DFT results

Within DFT (r2SCAN), MgTiAu2 in #194 is found to have a volume of 18 Å³ per atom. Ti2Ru3Al in #123 (+2.4% biaxial strain in the (001) plane) was studied in SevenNet-l3i5 (machine-learned potential) (remark: without LO-TO splitting), where its top optical phonon equals 387 cm⁻¹. ordered Mg0.2Zn0.8S in #119 was studied in hybrid DFT (HSE06), where its calculated smallest direct gap equals 3.529 eV and its hole mass (harmonic mean over directions) equals 0.479 m_e. Within DFT (PBEsol), YPd2CuGa2 in #164 is found to have a bulk modulus of 117 GPa.